AgCoPtO4 (Imma)
functional: r2SCAN+U
m$_h$* along b: 3.0 m_0
m*$_h$,a: 6.6 m_0